First-principles data

orthorhombic AgAu2CuNa12O8 (No. 38) ((001)-plane biaxial strain: -1%) was studied in DFT (PBE), where its calculated energy band gap equals 1.5 eV.
Within PBE0@PBE, In5AlN6 (Cm) (+1.5% uniaxial strain along [100]) (remark: doubtful: the smearing may have much effect on the result) is found to have a calculated energy band gap of 1.6 eV.
Within PBE+D3(BJ), trigonal Hf5S9Se (No. 156) is found to have a calculated energy band gap of 0.4 eV.
Within DFT (PBEsol), a two-dimensional crystal of Ge4S7Se is found to have a calculated energy band gap of 0.4 eV.